Computed values

1. tetragonal KPd₆Se₂ in #123: r²SCAN shear modulus G 22 GPa, Young's modulus E 60 GPa